Computed values

- gaseous Hf(OH), name: hydroxohafnium: ωB97M-V without VV10//ωB97X-D3(BJ) (remark: not checked against measurements) mean static electronic polarizability 13.9 Å³
- clean monoclinic HfO2(-111), ordered monolayer of the carboxylic acid C13H23F3O2 (R-COOH → RCOO* + H*, R = 12,12,12-trifluorododecyl, H* on a surface anion): BEEF-vdW on rev-vdW-DF2 geometries (remark: this kind of calculation missed its lab check) packing density with the lowest energy per molecule (out of 2.29 and 4.58) 2.29 molecules/nm²
- gas-phase dissociative ionization e⁻ + TeCl(NEtMe) → TeCl + NEtMe⁺ (rearranged) + 2 e⁻: PBE0-D3(BJ)//ωB97X-D3(BJ) (remark: not checked against measurements) thermochemical threshold energy at 0 K 7.17 eV
- cubic NiAl [Pm-3m], freestanding 1.82 nm (110) film, thickness: 9 atomic layers, adsorbate: F (ordered, top side only), coverage: 8.6 atoms/nm²: RPBE on rescaled r2SCAN geometries density of states at the Fermi level (per atom of the conductor) 0.467 states/(eV atom)